First-principles data

perovskite magnesium metagermanate, +3% strain along [001], no Poisson relaxation by rigid-ion Morse (force field) => ΔE vs. the undeformed cell 9.337 meV atom⁻¹, axial stress under uniaxial loading (tensile positive) 10.31 GPa
MgZn5O6 in P31m, +2% biaxial strain in the (10-10) plane by DFT-LDA => ΔE vs. the undeformed cell 5.400 meV atom⁻¹, mean in-plane stress (negative in compression) 3.959 GPa
silica in P6222, -2.25% strain along [0001], no Poisson relaxation by DFT-LDA => ΔE vs. the undeformed cell 4.010 meV atom⁻¹, axial stress under uniaxial loading (tensile positive) -4.269 GPa
Au2AgSn in P-6m2, -2% biaxial strain in the (0001) plane by DFT-LDA (remark: doubtful) => ΔE vs. the undeformed cell 2.360 meV atom⁻¹
nickel tin antimonide (Ni3Sn2Sb2) in Cm, +3% (001) biaxial strain by MACE-MPA-0 (machine-learned potential) => ΔE vs. the undeformed cell 14.00 meV atom⁻¹, mean in-plane stress (negative in compression) 3.863 GPa
Ni3Al4 intermetallic in R-3m, +4.5% shear deformation between [0001] and [1-100] by PET-MAD-S 1.6 (machine-learned potential) => ΔE vs. the undeformed cell 6.435 meV atom⁻¹, shear stress τ 3.571 GPa
GdErV2O8 in I-4m2, +1.2% shear strain between [110] and [001] by DFT (PBE) (remark: doubtful: the cells may be in different spin or electronic states, so their differences needn't come from the stated change) => ΔE vs. the undeformed cell -26.04 meV atom⁻¹
GeSi3 in P2/m, -2.4% biaxial strain in the (100) plane by DFT (PBEsol) => ΔE vs. the undeformed cell 15.64 meV atom⁻¹, mean in-plane stress (negative in compression) -5.205 GPa
Pb2TiSnO6 in Pmm2, +0.5% uniaxial strain along [100] by MACE-MPA-0 (machine-learned potential) => ΔE vs. the undeformed cell 0.156 meV atom⁻¹, axial stress under uniaxial loading (tensile positive) 0.734 GPa
terbium nickel silicide (TbNi4Si) in Cmmm, -0.5% (001) biaxial strain by PET-OMat-S (machine-learned potential) => ΔE vs. the undeformed cell 0.528 meV atom⁻¹, mean in-plane stress (negative in compression) -1.289 GPa
Fe7Co4Ni3 intermetallic in Pm, +2.25% shear deformation between [001] and [010] by EAM (force field) => ΔE vs. the undeformed cell 1.715 meV atom⁻¹, shear stress τ 2.156 GPa
yttrium scandium indium nitride (Y3Sc2InN6) in Cm, +2% (001) biaxial strain by SevenNet-l3i5 (machine-learned potential) => ΔE vs. the undeformed cell 11.05 meV atom⁻¹, mean in-plane stress (negative in compression) 6.389 GPa